| compound | symmetry | case | theory | E_vac − EF [eV] |
|---|---|---|---|---|
| IrPt8 | I4/mmm, tetragonal | (100) facet, 8.3 Å film | HSE06 | 5.6 |
| Ca2Pt2GaSn3 | Cm, monoclinic | (010) facet, 6.6 Å film | HSE06 | 4.0 |